DFT results

PBEsol gives In3GaPSb2As [#25] an average volume per atom of 29 Å³ per atom. MACE-MPA-0 (machine-learned potential) gives CaHfSi2 [#38] an average volume per atom of 19 Å³ per atom. PBE gives Hf3ZrCN3 [#107] a lattice parameter a of 4.576 Å and a c lattice constant of 9.178 Å. PBE predicts that a substitutional yttrium impurity at the scandium site (YSc) (site 4 of 4) in Sc7InN8 [#12] (1 in 21) has an energy of substitution of 0.7 eV.